Calculated properties

potassium sodium scandium bromide KNa₂ScBr₆ [R3, #146], neutral vacant Na site (Va(Na)) (site 2 of 2), 40-atom supercell, referenced to the pure elements
functional: PBEsol
E_form: 4.14 eV

V6IrAl [Pm-3], neutral V-on-Ir antisite, 32-atom cell, from the pure elements
functional: mBEEF
E_form: 2.44 eV

Sn₃PtS₄Se₄ [P1, #1], neutral vacant S site (Va(S)) (site 2 of 4), 24-atom supercell, referenced to the pure elements
functional: rVV10
E_form: 1.84 eV

ZrNbCAs [P3̄m1, #164], neutral As on the C site (As(C)) (next to 6 Nb), 32-atom supercell, referenced to the pure elements
functional: r2SCAN
E_form: 1.62 eV

ZrSnS₃Se [Cm, #8], neutral vacant Se site (Va(Se)), 36-atom supercell, referenced to the pure elements
functional: r²SCAN+D3(BJ)
E_form: 1.45 eV

ordered Si₁.₅Ge₀.₅C [Pmn2₁, #31], neutral interstitial C (Cᵢ), 24-atom supercell, referenced to the pure elements
functional: HSE06
remark: doubtful: it includes the strain energy of another functional's geometry
E_form: 1.81 eV

Sc-Sn compound Sc₅Sn₃ [P6₃/mcm, #193], neutral vacant Sc site (Va(Sc)) (15-fold site), 32-site supercell, μ_Sn at the Sn-rich limit
functional: r2SCAN
E_form: 1.71 eV

V-Ni-Ga compound VNi₁₄Ga [P4/mmm, #123], neutral interstitial H atom (Hᵢ), 32-atom supercell, referenced to the pure elements
functional: MACE-MPA-0 (machine-learned potential)
E_form: -0.11 eV

MgPb₂S₂Se [I4/mmm, #139], neutral interstitial Pb (Pbᵢ), 30-atom supercell, referenced to the pure elements
functional: r2SCAN
E_form: 2.55 eV

CaCuO2 [Cmmm], neutral Cu vacancy (4-fold site), 32-atom cell, from the pure elements
functional: r2SCAN
remark: doubtful
E_form: -0.08 eV

TaNbRu4Co2 [P4/mmm], neutral Nb-on-Ta antisite, 32-atom cell, from the pure elements
functional: HSE06
remark: doubtful: it includes the strain energy of another functional's geometry
E_form: 0.26 eV

Hf-Ti-Zn-Ga compound HfTiZnGa [I4̄m2, #119], neutral Zn on the Ti site (Zn(Ti)), 32-atom supercell, referenced to the pure elements
functional: r2SCAN
E_form: 0.63 eV